Simulation summary

| Crystal | System | Method | Remark | Adsorption energy (negative if bound) [eV] |
|---|---|---|---|---|
| H2S adsorbed on α-cristobalite SiO2(101) with 4.9 F per nm² | coverage 0.61 per nm², intact | RPBE-D3//r²SCAN+rVV10 | not checked against measurements | -0.22 |